monoclinic B4 Nb1 V3 (Cm) by PET-MAD-S 1.6 (machine-learned potential) → formation energy -0.8 eV per atom
hexagonal Ge2 Ir1 Mg4 Rh1 (11-20) surface (P-6m2), slab thickness = 6.4 Å by PBEsol (remark: doubtful) → density of states within about 0.2 eV of the Fermi level 0.510 states/eV per atom
orthorhombic Hf2 Mo1 Si2 Ta1 (Pmc21), Nb at the Ta position, 1 of 4 replaced by PET-MAD-S 1.6 (machine-learned potential) → substitution energy -0.1 eV
rhombohedral Na1 O6 Ta1 Ti2 (R-3) by r2SCAN (remark: doubtful: it includes the strain energy of another functional's geometry) → formation energy -2.9 eV per atom
orthorhombic Mn1 Rb2 Se2 (Ibam) by HSE06 (remark: not the ground state) → calculated widest gap near the Fermi level 2.574 eV, calculated gap between filled and empty levels 2.574 eV, largest spin moment on one atom 4.466 μB
orthorhombic Ga1 O4 V1 (110) surface (Cmcm), slab thickness = 13.8 Å by r2SCAN → surface energy 2.2 J/m²
orthorhombic Ag2 As1 S4 Tl1 (001) surface (I222), slab thickness = 12.1 Å by LDA → electron affinity 4.7 eV
TaCo (Cmcm), (110) surface, 4.2 Å film by HSE06 (remark: doubtful: it includes the strain energy of another functional's geometry) → surface energy 2.6 J/m²